Computed values

With B3LYP, we obtain for Ba3InS4Cl [No. 140] a calculated smallest direct gap of 4.31 eV.